Simulation summary

## Ir(CH<sub>2</sub>CHCH<sub>2</sub>)(CO)<sub>3</sub>* + O* → Ir(CH<sub>2</sub>CCH<sub>2</sub>)(CO)<sub>3</sub>* + OH* on Ir(211) (7.7 O/nm² precoverage), slab area 1.82 × 10⁻¹⁴ cm² per cell
r2SCAN+rVV10//rev-vdW-DF2 results
remark: the same calculation in rev-vdW-DF2 missed its lab check on clean surfaces' barriers; the barrier may be too high, as the path starts above the reactants' lowest state; the clean surface was searched harder than the layer; the clean surface's cell may differ in width; the clean surface's value is doubtful
energy of the transition state less that on the clean surface, both relative to the gas: 4.03 eV

## HCOOH* + F* → HCOO* + HF* on Ru(0001) (11.8 F/nm² precoverage), slab area 1.02 × 10⁻¹⁴ cm² per cell
optB88-vdW//rev-vdW-DF2 results
remark: the same calculation in rev-vdW-DF2 missed its lab check on clean surfaces' barriers; only an estimate, as no saddle converged; it binds differently on the clean surface
energy of the transition state less that on the clean surface, both relative to the gas: 1.62 eV

## the reaction N2O* → NO* + N* on Mo(110) precovered with 1.1 PhMe per nm², 1.75 nm² cell
rev-vdW-DF2 results
remark: this method missed its lab check on clean surfaces' barriers; the clean surface's cell may differ in width; the clean surface's value is doubtful; the top lies below the separated reactants or products
energy of the transition state less that on the clean surface, both relative to the gas: -0.04 eV

## reaction Rh(EtCp)(chd)* + O* → Rh(cyclo[C(CHCH3)CHCHCHCH])(chd)* + OH* on Rh(211) precovered with 7.9 O per nm², 1.78 nm² cell, chd: 1,3-cyclohexadiene
r2SCAN+rVV10//rev-vdW-DF2 results
remark: the same calculation in rev-vdW-DF2 missed its lab check on clean surfaces' barriers; the layer rearranges into a higher form than its reference, and a lower one may exist; the slab's lower magnetic state isn't used; the clean surface's cell may differ in width; it binds differently on the clean surface
energy of the transition state less that on the clean surface, both relative to the gas: 1.82 eV

## dissociation of adsorbed MoO<sub>2</sub>Cl<sub>2</sub> into adsorbed MoO<sub>2</sub>Cl and Cl on the Mo-covered, Si-terminated Mo<sub>3</sub>Si(110) surface (17.7 Mo nm⁻²), slab area 1.35 × 10⁻¹⁴ cm² per cell
rev-vdW-DF2 results
remark: this method missed its lab check on clean surfaces' barriers; the clean surface's value is doubtful
energy of the transition state less that on the clean surface, both relative to the gas: -4.64 eV

## reaction Mo((CH3)3CN)2(N(CH3)2)2* → Mo((CH3)3CN)2(N(CH3)2)* + N(CH3)2* on Si-terminated tetragonal MoSi2(112) precovered with 4.8 CH3 per nm², slab area 1.65 × 10⁻¹⁴ cm² per cell
r2SCAN+rVV10//rev-vdW-DF2 results
remark: the same calculation in rev-vdW-DF2 missed its lab check on clean surfaces' barriers; the surface itself rearranges; the layer rearranges into a higher form than its reference, and a lower one may exist; the clean surface was searched harder than the layer; it binds differently on the clean surface
energy of the transition state less that on the clean surface, both relative to the gas: 3.91 eV

## reaction SiH3N(CH3)2* → N(CH3)2* + SiH3* on Si-terminated PtSi(011) (axes b < a < c) precovered with 6.3 Cl per nm², slab area 1.58 × 10⁻¹⁴ cm² per cell
RPBE//rev-vdW-DF2 results
remark: the surface itself rearranges; it binds differently on the clean surface
energy of the transition state less that on the clean surface, both relative to the gas: 2.41 eV

## dissociation of adsorbed SiHCl<sub>3</sub> into adsorbed SiCl<sub>3</sub> and H on the Cl-covered, Si-terminated NiSi<sub>2</sub>(111) surface (8.7 Cl nm⁻²), slab area 1.15 × 10⁻¹⁴ cm² per cell
RPBE//rev-vdW-DF2 results
remark: the barrier may be too high, as the path starts above the reactants' lowest state; the surface itself rearranges; the layer rearranges into a higher form than its reference, and a lower one may exist; it binds differently on the clean surface
energy of the transition state less that on the clean surface, both relative to the gas: 2.93 eV

## the reaction AlCl3* → AlCl2* + Cl* on Al/Sc-terminated Al3Sc(111) precovered with 3.0 (Cp) per nm², 2.03 nm² cell
r2SCAN+rVV10//rev-vdW-DF2 results
remark: the same calculation in rev-vdW-DF2 missed its lab check on clean surfaces' barriers; the saddle has no imaginary mode on a rigid slab; the surface itself rearranges; may include a further rebuilding of the surface; the clean surface's cell may differ in width
energy of the transition state less that on the clean surface, both relative to the gas: 0.61 eV

## elementary step Si<sub>3</sub>H<sub>8</sub>* → SiH<sub>3</sub>SiHSiH<sub>3</sub>* + H* on the Co/Si-terminated CoSi(100) surface precovered by 2.6 acac nm⁻², 1.56 nm² cell, acac: acetylacetonate
rev-vdW-DF2 results
remark: this method missed its lab check on clean surfaces' barriers; the clean surface's cell may differ in width; the clean surface's value is doubtful
energy of the transition state less that on the clean surface, both relative to the gas: 1.97 eV

## the reaction CH2CH* → C2H2* + H* on Al/Rh-terminated RhAl(110) precovered with 15.8 Al per nm², 1.01 nm² cell
rev-vdW-DF2 results
remark: this method missed its lab check on clean surfaces' barriers
energy of the transition state less that on the clean surface, both relative to the gas: 0.39 eV

## Si<sub>3</sub>H<sub>8</sub>* → SiH<sub>3</sub>SiH<sub>2</sub>SiH<sub>2</sub>* + H* on Ni/Si-terminated NiSi(111) with 1.9 Cp/nm² preadsorbed, slab area 1.54 × 10⁻¹⁴ cm² per cell
RPBE//rev-vdW-DF2 results
remark: getting through the layer probably has a higher barrier; the clean surface's cell may differ in width
energy of the transition state less that on the clean surface, both relative to the gas: 0.24 eV

## reaction Ti(N(CH3)2)2Cl2* → Ti(N(CH3)2)Cl2* + N(CH3)2* on Si-terminated C54-TiSi2(111) precovered with 8.8 Cl per nm², slab area 1.36 × 10⁻¹⁴ cm² per cell
rev-vdW-DF2 results
remark: this method missed its lab check on clean surfaces' barriers; the surface itself rearranges; counts from the reactant's rearranged layer; the top may be too high, as its layer is in a higher form than the reactant's; the search may have missed a lower arrangement of the layer; may include a further rebuilding of the surface; DFT didn't follow the whole path; it binds differently on the clean surface
energy of the transition state less that on the clean surface, both relative to the gas: 4.59 eV

## reaction H2* + Cl* → HCl* + H* on Al-terminated RuAl(100) precovered with 5.6 Cl per nm², slab area 1.07 × 10⁻¹⁴ cm² per cell
rev-vdW-DF2 results
remark: this method missed its lab check on clean surfaces' barriers; the search may have missed a lower arrangement of the layer; it binds differently on the clean surface; the clean surface's value is doubtful
energy of the transition state less that on the clean surface, both relative to the gas: 0.05 eV